* Cu (space group Fm-3m), cleavage along a (111) plane doped with Cd at Cu sites, Cd areal density 4.52 nm⁻², i.e. 1 per 4 in-plane primitive cells, uncharged cell, interlayer spacing 2.06 Å at the cut: r2SCAN rigid decohesion energy at an opening of 0.25 Å 0.240 J/m², rigid decohesion energy at an opening of 0.45 Å 0.594 J/m², rigid decohesion energy at an opening of 0.65 Å 0.964 J/m², rigid decohesion energy at an opening of 0.9 Å 1.378 J/m², rigid decohesion energy at an opening of 1.4 Å 1.974 J/m², rigid decohesion energy at an opening of 2.2 Å 2.445 J/m²